Calculated properties

| Formula | Space group | Case | Functional | M_tot per cell [μB] | Largest on-site spin moment [μB] |
|---|---|---|---|---|---|
| MoSTe | P3m1, #156 | neutral point defect V_S (site 3 of 4), supercell of 36 atoms | r2SCAN+rVV10 | 2.029 | 0.464 |